HSE06 on r2SCAN geometries (VASP) gives Zr on B's site at the coherent twin boundary on (111) in BP in F-43m (a rotation twin, charge +1, relative to its site in the bulk on the polar fault's lower-energy side) (remark: not checked against measurements; uncertain by about 0.005 eV from the potential step across the fault) an E_site (hexagonal stacking, 1.0 Å from the fault midplane toward the anion face) of 0.245 eV and an E_seg (cubic stacking, 1.6 Å from the fault midplane toward the cation face) of -0.071 eV.
LDA on rescaled PBEsol geometries predicts that the solute Co on the (0001) surface of Ru in P63/mmc, no. 194 (non-reconstructed (01-19) stepped surface, terraces of average width 10.5 Å bounded alternately by A and B steps, for the densely packed B step with triangular microfacets, Co line density 1/(8.1 Å) along the step, taking Co substituted for Ru in the topmost layer at mid-terrace as zero) (remark: not checked against measurements) has a site energy for substitution of a step-edge Ru atom of -0.16 eV, a site energy for substitution of a top-layer Ru atom at the foot of the step of 0.17 eV and a site energy as a terrace adatom (extra Ru atom referenced to the bulk) of 1.09 eV.
r2SCAN (VASP) gives Ga on B's site at the coherent twin boundary on (111) in BAs in F-43m, no. 216 (rotation twin, charge state 0, relative to the same site in the bulk) (remark: not checked against measurements) an E_site (hexagonal stacking, 1.1 Å from the fault midplane toward the anion face) of -0.097 eV, an E_seg (cubic stacking, 1.7 Å from the fault midplane toward the cation face) of -0.055 eV, a segregation energy E_seg (negative if favorable) in locally cubic stacking, 3.8 Å from the fault center on the anion-face side of 0.012 eV, an E_seg (cubic stacking, 4.5 Å from the fault midplane toward the cation face) of 0.004 eV and a segregation energy E_seg (negative if favorable) in locally cubic stacking, 6.6 Å from the fault center on the anion-face side of 0.000 eV.
r2SCAN+rVV10 on rescaled PBEsol geometries gives the solute Mg on the (111) surface of Cu in Fm-3m (unreconstructed, with the A step (close-packed, with a square microfacet), on the vicinal (557) surface with terraces 12.4 Å wide, one Mg per 7.6 Å of step, relative to Mg in place of a top-layer Cu atom in the terrace's middle) (remark: not checked against measurements) a site energy for substitution of a step-edge Cu atom of -0.21 eV, a site energy for substitution of a top-layer Cu atom at the foot of the step of 0.16 eV, a site energy of the solute adsorbed at the step, with a bulk reservoir for the extra copper atom of -0.16 eV and a site energy as a terrace adatom (extra Cu atom referenced to the bulk) of 0.37 eV.
r2SCAN (VASP) gives Te on Se's site at the I2 stacking fault on (0001) in CdSe in P63mc (charge 0, relative to its site in the bulk) (remark: not checked against measurements) a segregation energy E_seg (negative if favorable) in locally cubic stacking, 0.4 Å from the fault center on the anion-face side of -0.009 eV, an E_seg (cubic stacking, 3.1 Å from the fault midplane toward the cation face) of -0.006 eV, an E_site (hexagonal stacking, 4.0 Å from the fault midplane toward the anion face) of -0.002 eV and an E_site (hexagonal stacking, 11.1 Å from the fault midplane toward the anion face) of 0.000 eV.